Computed values

Compound & Space group & Method & Energy of formation [eV per atom] \\
\hline
Ni$_6$Y$_5$ & #65 & r²SCAN & -0.4 \\
LaLi$_3$Po$_3$ & #148 & r2SCAN+rVV10 & -1.2 \\
BiCa$_2$InO$_6$ & #14 & r²SCAN & -2.2 \\
InPd$_4$Y & #216 & r²SCAN & -0.7 \\
C$_5$H$_8$N$_2$O$_3$ & #4 & r2SCAN+rVV10 & -0.5 \\
CuMgSbSe$_3$ & #11 & r²SCAN & -0.6 \\
Ir$_3$Y$_4$ & #166 & r²SCAN & -0.9 \\
Cm$_2$O$_2$Se & #164 & r²SCAN & -3.2 \\